First-principles data

When Ag3TaS3Se (#160) is calculated with r2SCANh+SOC, the calculated lowest direct bandgap is 3.102 eV.